Computed values

| Crystal | Space group | Case | Theory | Result |
|---|---|---|---|---|
| orthorhombic F8Li2NpZn | Cmmm | - | DFT (r2SCAN) | site-resolved magnetic moment (Np) 2.52 μB |
| monoclinic Br8ClPa2 | C2/m | - | r2SCAN+rVV10 | μ_0M_s 0.031 T |
| tetragonal SiTeZr | P4/nmm | valence-band holes | HSE06 with spin–orbit coupling | S (600 K, doping 1e+21 cm⁻³) -5 uV/K |
| Mg2Er on AlGaN2(0001) | - | - | DFT (r2SCAN) | interfacial energy -0.60 J/m2 |